Simulation summary

MgCd3S4 in P-43m was studied in r2SCAN+D4, where its calculated bandgap energy equals 2.15 eV.
Within GW (G₀W₀@HSE06), TiSi2C3 in P3m1 (at the lattice parameters of TaSi2C3) is found to have a calculated bandgap energy of 2.01 eV.
HfNbCSn in P63mc was studied in r²SCAN, where its e-ph resistivity at 300 K (I ∥ ab) equals 23.95 uOhm cm, its phonon-limited resistivity along the c axis at 300 K equals 73.97 uOhm cm, its electron-phonon mass enhancement parameter λ equals 0.673 and its average distance an electron travels between collisions at 300 K equals 4.969 nm.
HfRu2Si in Fm-3m was studied in PBEsol+DMFT, where its largest lasting magnetic moment of any d shell in the paramagnetic regime equals 0.062 μB and its largest instantaneous d-shell moment m_inst equals 1.425 μB.
Within MACE-MPA-0+D3(BJ) (machine-learned potential), Mg5OSe4 in I-4m2 is found to have a cell volume per atom of 21.8 Å³/atom.
CuHf2As3 in P-4m2 was studied in PBEsol (remark: without LO-TO splitting), where its top zone-centre optical mode equals 223 cm^-1.
Within r²SCAN, TiTaMo2 in F-43m is found to have an electron-phonon mass enhancement parameter λ of 0.667 and an average distance an electron travels between collisions at 300 K of 4.205 nm.
TiMoGe2Si2 in Amm2 ([001] axis strained uniaxially by +2%) was studied in PBEsol, where its DOS within ~0.2 eV of EF equals 0.428 states/eV per atom, its E_strain equals 5.327 meV/atom and its axial stress under uniaxial loading (tensile positive) equals 5.849 GPa.
Y4NO3 in Pm-3m was studied in HSE06, where its DOS within ~0.2 eV of EF equals 0.228 states/eV per atom, its modulus of rigidity (Hill average) equals 107.0 GPa, its E_VRH equals 264.8 GPa, its elastic tensor component C11 equals 355.5 GPa, its elastic tensor component C12 equals 74.09 GPa and its elastic tensor component C44 equals 89.04 GPa.
Mg3MnSe2Te2 in R3m was studied in PET-OMat-S+D3(BJ) (machine-learned potential) (remark: not the ground state), where its lowest optical phonon frequency at Γ (imaginary shown as negative) equals 23.27 cm^-1.
CuHg2GaS4 in I-42m was studied in HSE06, where its CBM effective mass equals 0.12 m₀.
Within LDA, SnGe5Si2 in Cmm2 (+3% biaxial strain in the (001) plane) is found to have a DOS within ~0.2 eV of EF of 0.044 states/eV per atom, an E_strain of 15.27 meV/atom and a direction-averaged in-plane stress σip (positive for tension) of 3.364 GPa.
NiAl3 in C2/m was studied in vdW-DF2 (remark: doubtful: it relaxed to a cell whose proportions differ from the given one's by over 8%), where its lowest optical phonon frequency at Γ (imaginary shown as negative) equals 108.3 cm^-1.
Within PET-OMat-S+D3(BJ) (machine-learned potential), delta-GaSe in P6_3mc (+2% [1-100] uniaxial strain, lateral dimensions fixed) is found to have a lowest optical phonon frequency at Γ (imaginary shown as negative) of 11.81 cm^-1.
Ga3AlNAs3 in Pm (-0.5% biaxial strain in the (001) plane) was studied in r²SCAN, where its lowest optical phonon frequency at Γ (imaginary shown as negative) equals 56.13 cm^-1.
Within r²SCAN, WCuAl in Imma is found to have an electron-phonon mass enhancement parameter λ of 0.242 and an average distance an electron travels between collisions at 300 K of 8.994 nm.